First-principles data

monoclinic Pb2Ti4O9Cl2 (C2/m) / r²SCAN / mean Cl–neighbor distance (4 nearest neighbors) 2.989 Å